{"formula": "hexagonal La2O3", "sg": "P-3m1", "case": "complex formed by an Al-for-La substitution and a N-for-O substitution, charge 0, spin 1/2, on the O site with 6 La at a mean 2.73 Å, about Cs symmetry, nucleus: La with 6 O at 2.38 to 2.75 Å and 1 N at 2.70 Å, 2.7 Å from the atom with the most spin, mean of 2 alike", "xc": "hybrid DFT (HSE06)", "remark": "this charge is never the stable one; the isotropic part lacks core polarization", "principal ¹³⁹La hyperfine value (smallest in size) [MHz]": -11.6, "principal ¹³⁹La hyperfine value (middle in size) [MHz]": -18.8, "principal ¹³⁹La hyperfine value (largest in size) [MHz]": -21.9}